Calculated properties

1. Y2AgSe (Cmcm), (110) surface, 11.7 Å film: r²SCAN density of states within about 0.2 eV of the Fermi energy 0.671 states/eV per atom
2. rhombohedral Al3B4NdO12 (R32): PBEsol+U largest atomic spin magnetic moment 2.875 μ_B
3. orthorhombic B2MoTaW2 (Cmmm): r²SCAN ΔH_f -0.40 eV atom⁻¹
4. Hf2AsP (P63/mmc): GGA-PBEsol lowest ω_opt(Γ) (< 0 if imaginary) 82.96 cm-1
5. SrS2 (C2/c), (010) surface, 6.7 Å film: GGA-PBEsol surface energy γ 0.78 J/m²
6. trigonal HfSe6Ti2 (P-31m), nanosheet, 1-layer: DFT-LDA (remark: doubtful) work function φ 5.52 eV
7. monoclinic CsTe2Ti (C2/c): r²SCAN V/N 42.8 Å^3/atom
8. triclinic AgC4Cu3N4O4 (P-1): TM m_e* 0.74 mₑ
9. In6AlSb7 (P1), neutral In vacancy (site 4 of 6), 28-atom cell, from the pure elements: optB88-vdW (remark: doubtful) formation energy 2.02 eV
10. tetragonal CuPdZn2 (P4/mmm), Pt-on-Pd substitution, sublattice concentration 1/8: HSE substitution energy E_sub -0.09 eV
11. SrMgHfPt2 (I-4m2): HSE density of states within about 0.2 eV of the Fermi energy 0.497 states/eV per atom
12. monoclinic Cr2KLi2NaSe8Ti2 (C2/m): PBEsol+DMFT largest long-lived d-shell local moment in the paramagnetic state 3.441 μ_B, highest instantaneous on-site magnetic moment of the d electrons 3.628 μ_B
13. tetragonal Ga2NbTa2 (P4/mbm), (1 0 0) surface, 10.3 Å slab: SevenNet-l3i5 (machine-learned potential) surface energy γ 2.41 J/m²
14. monoclinic SSe3Si2 (C2/m): HSE06+D3 average nearest-neighbor distance around S (CN = 2) 2.134 Å
15. rhombohedral Ni3O6Pt (R3), neutral Ni vacancy (site 3 of 3), 40-atom supercell: r²SCAN mean radial displacement of the defect's first coordination shell (positive outward) 0.054 Å, max. displacement of host atoms 0.108 Å
16. tetragonal CuRh5 (P4/mmm), (1 1 0) surface, 7.6 Å slab: r²SCAN average nearest-neighbor distance 2.594 Å, distance between the top and bottom atomic planes of the slab 5.610 Å, shortest interatomic distance d_min 2.576 Å
17. trigonal AlCuPt (P-3m1), (11-20) surface, 8.5 Å slab: GGA-PBEsol (remark: doubtful) work function φ 5.03 eV
18. tetragonal lithium aluminum diselenide (LiAlSe2) (I-42d), (1 1 0) surface, 10.3 Å slab: PET-OMat-S (machine-learned potential) surface energy γ 0.45 J/m²
19. tetragonal RuSc2Zn2 (I4/mmm), (1 1 0) surface, 4.5 Å slab: HSE calculated E_g 0.00 eV
20. orthorhombic BeS2Zn (Pmn2_1), (0 1 0) surface, 7.2 Å slab: r²SCAN surface energy γ 0.61 J/m²
21. monoclinic La4N2O3 (C2/m), (0 1 0) surface, 3.7 Å slab: HSE electron affinity 1.26 eV
22. tetragonal CGeMn3 (I4/mcm), N-on-C substitution, sublattice concentration 1/8: r²SCAN (remark: doubtful) substitution energy E_sub -0.78 eV
23. monoclinic As3Ba4Cd2P (Cm): PET-OMat-S (machine-learned potential) B_0 37 GPa
24. trigonal S5Se3V2W2 (P3m1), Sb-on-W substitution (site 2 of 2), sublattice concentration 1/6: HSE06+D3(BJ) total spin magnetic moment of the cell 6.133 μ_B, largest atomic spin magnetic moment 1.244 μ_B
25. BaRhPt2Ga4 (R-3m), (10-10) surface, 3.7 Å film: GGA-PBEsol surface energy γ 1.23 J/m²
26. Na2SnBr4 (Cmmm), neutral Br vacancy (5-fold site), 28-atom cell: HSE calculated width of the largest electronic gap close to E_F 1.674 eV, calculated energy of the lowest unoccupied state relative to the highest occupied state 1.517 eV, total spin magnetic moment of the cell 1 μ_B, largest atomic spin magnetic moment 0.389 μ_B
27. rhombohedral AISe (AgInSe2) (R3m), (11-20) surface, 6.5 Å slab: HSE (remark: doubtful: this k-mesh is coarse for a metal) electron affinity 4.42 eV
28. CaGaScZn, slab model of the (110) surface, thickness ≈ 7 Å, Mg substituted for the outermost Ca: GGA-PBEsol work function φ 4.05 eV
29. trigonal Co4TaW (P-3m1), (10-10) surface, 8.1 Å slab: r²SCAN (remark: doubtful: it includes the strain energy of another functional's geometry) surface energy γ 3.09 J/m²
30. monoclinic BaCu2O6Sr3 (C2): r²SCAN density ρ 5.671 g/cm^3, average nearest-neighbor distance 2.151 Å, cell length a 5.370 Å, unit cell dimension b 12.73 Å, unit-cell edge length c 5.368 Å, lattice parameter β (conventional cell) 95.90 °
31. AlCTa2 MAX phase, (11-20) surface, 4.6 Å slab: r²SCAN surface energy γ 2.84 J/m²
32. orthorhombic CdCu2Se2SnTe2 (Fmm2), Zn-on-Cu substitution, sublattice concentration 1/8: GGA-PBEsol density of states within about 0.4 eV of the Fermi energy 0.215 states/eV per atom